Calculated properties

At the r2SCAN level, GaB3N4 (space group P-43m) shows a Vickers hardness (empirical model) of 37.17 GPa, a longitudinal sound velocity v_l (polycrystalline) of 11.90 km/s, an isotropic aggregate V_S of 7.337 km/s and a Debye temperature from elastic constants of 1249 K.
According to HSE06, Sn2Si5Ge (space group Pm) has a Vickers hardness (empirical model) of 7.838 GPa, a longitudinal sound velocity v_l (polycrystalline) of 6.067 km/s, an isotropic aggregate V_S of 3.637 km/s and a Debye temperature from elastic constants of 416.3 K.
At the LDA level, SnCSi6 (space group Pmm2) shows a Vickers hardness (empirical model) of 8.570 GPa, a longitudinal sound velocity v_l (polycrystalline) of 7.014 km/s, an isotropic aggregate V_S of 4.034 km/s and a Debye temperature from elastic constants of 510.8 K.
According to HSE12, Ga4AsPSb2 (space group I-4) has a Vickers hardness (empirical model) of 6.660 GPa, a longitudinal sound velocity v_l (polycrystalline) of 4.905 km/s, an isotropic aggregate V_S of 2.898 km/s and a Debye temperature from elastic constants of 327.6 K.